DFT results

AlH(CH3)2* ⟶ AlH(CH3)* + CH3* on Al/Sc-terminated Al3Sc(111) with an Br areal density of 8.6 atoms per nm², slab area 1.16 × 10⁻¹⁴ cm² per cell | RPBE//rev-vdW-DF2 (remark: this method puts whole depositions too far uphill; an adsorbed state may be short-lived) | Δ_rE for separately adsorbed species 1.07 eV